First-principles data

According to DFT-PBEsol, Zn substituting for Ga (3-fold site) in Ga2CS (space group Cm) (under +3.6% of biaxial strain in the (10-10) plane (on the ordered crystal's own axes), 1 in 16) has an a-axis length of 5.937 angstrom, a unit-cell parameter b of 3.625 angstrom, a length of lattice vector c of 6.355 angstrom, a mean dopant–neighbour distance over the 3 closest atoms of 2.079 angstrom and a relative change in mean atomic volume of -0.536 %. According to PBE+D3, a (11-20)-oriented MgCdS2 surface (space group P3m1) (thickness t = 6.1 Å) has an ionization potential of 6.17 eV. As measured, Ru (P63/mmc) has a work function of 4.8 eV (approximate). At the DFT-r2SCAN level, a (111)-oriented face-centered cubic Ru surface (thickness t = 4.4 Å) shows a WF of 5.06 eV. At the DFT-r2SCAN level, the (101) surface of Ni2B (space group I4/mcm) (6.4 Å film) shows a WF of 4.89 eV. According to DFT (LDA), a (11-20)-oriented NbVC surface (space group P3m1) (thickness t = 7.5 Å) has a WF of 3.73 eV. According to DFT-PBE, a substitutional mercury impurity at the gallium site (Hg_Ga) (site 1 of 2) in Ga2Al3Sb4As (space group R3m) (25% Hg doping) has an a-axis length of 4.328 angstrom, a length of lattice vector c of 53.96 angstrom, a mean dopant–neighbour distance over the 4 closest atoms of 2.836 angstrom and a relative change in mean atomic volume of 1.426 %. At the HSEsol level, a (010)-oriented HfO2 surface (space group P21212) (thickness t = 10.3 Å) shows an ionization potential of 5.26 eV. According to DFT (LDA), a neutral missing scandium atom (v_Sc) in CdSc2O4 (space group Fd-3m) (simulation box of 28 atoms) (remark: doubtful) has a total magnetization of the cell of 0.000 μB and a max. atomic spin moment m_s of 0.000 μB.